Calculated properties

Q: What does HSE06 ΔSCF on r²SCAN+rVV10 geometries give for a surface Al atom (bonded to 2 F and O, and to F of the adsorbate; 0.2 Å below the adsorbate-free surface's top heavy atom) beside intact adsorbed BF3 on amorphous Al2O3 surface with F at an areal density of 7.2 atoms/nm² (coverage 0.90 per nm²) (remark: its lab check passed, but had no case like this; one small patch, and a learned potential made the glass; the surface is metastable, as it has a lower form; a bond of the surface opens)?
A: The Al 2p3/2 CLS relative to the substrate component is 0.15 eV.